A substitutional Pb impurity at the Hf site in CdI2-type hafnium disulfide was studied in hybrid DFT (HSE06) (remark: a charge may not be stable), where its luminescence band width at 300 K for capture of a hole by the defect with charge -2 equals 0.36 eV.
Within DD-RSH-CAM, La on Ba's site in rhombohedral BaTiO3 (R3m) (remark: not converged with the cell's size; this method missed its lab check on levels) is found to have a luminescence band width at 300 K for capture of a hole by the defect with charge 0 of 0.76 eV.
Within hybrid DFT (HSE06), a substitutional Pt impurity at the In site in cubic InAl3As4 (P-43m) (atomically ordered alloy) is found to have a luminescence band width at 300 K for capture of a hole by the defect with charge -1 of 0.28 eV.
A substitutional Pd impurity at the Ge site in orthorhombic germanium selenide was studied in DD-RSH-CAM, where its spectral width of the emission at T = 300 K (e⁻ capture, initial q = 0) equals 0.26 eV.